Calculated properties

DFT-r2SCAN predicts that La5Sn3Cl (P63/mcm) has an EFG tensor eigenvalue V_zz for Sn of 9.02 ×10²¹ V/m², an asymmetry parameter η of the Sn EFG tensor of 0.12, an EFG tensor eigenvalue V_zz for Cl of -0.23 ×10²¹ V/m², an asymmetry parameter η of the Cl EFG tensor of 0.00, a modulus of the chlorine nuclear quadrupole coupling e²Qq/h of 0.460 MHz and a highest pure quadrupole resonance frequency of chlorine of 0.230 MHz.
DFT-r2SCAN predicts that Sc3Ir4Sn (R-3m) has an ε″ (interband, 0.5 eV) of 38, an ε″ (interband, 0.75 eV) of 37, an ε″ (interband, 1 eV) of 37, an ε″ (interband, 1.25 eV) of 37, an ε″ (interband, 1.5 eV) of 33 and an ε″ (interband, 2 eV) of 16.
r²SCAN+rVV10 predicts that Rb3Pm3PaS8 (R-3m) has a volume per atom of 30.3 Å3/atom.
DFT-r2SCAN predicts that Hf3NbC4 (R-3m) (remark: metallic, and in good metals electrons carry most of the heat) has a ratio of bulk to shear moduli (K/G) of 1.27, a longitudinal sound velocity of 6.82 km/s, a shear wave velocity of 4.22 km/s, an average elastic wave velocity v_m of 4.65 km/s, a Θ_D of 603 K and a κ_L,min of 1.6 W m⁻¹ K⁻¹.
r²SCAN shifted to the HSE06 gap gives ErTmF6 (Fm-3m) (remark: 4f levels left out) a long-wavelength refractive index of 1.36, a high-frequency dielectric constant of 1.86, a RI at 589 nm of 1.37, an Abbe's number of 98, a direct absorption edge (α = 1 μm⁻¹) of 9.66 eV and a calculated excess of the optical onset over the energy gap of 0.38 eV.
DFT-r2SCAN gives Rh2Ir2Pt (P-3m1) a Rh 4d partial density of states at the Fermi level per eV per Rh atom of 1.78, an Ir 5d partial density of states at the Fermi level per eV per Ir atom of 1.22 and a Pt 5d partial density of states at the Fermi level per eV per Pt atom of 1.21.
DFT-r2SCAN predicts that CaPt2Ga (R-3m) has a volume-normalized absorption cross section of a small nanosphere in water (400–700 nm) of 21 μm²/μm³ and a volume-normalized absorption cross section of a small nanosphere in water (700–1350 nm) of 4.8 μm²/μm³.
DFT-r2SCAN gives Cu2Au6Zn (C2/m) a volume per atom of 15.9 Å3/atom.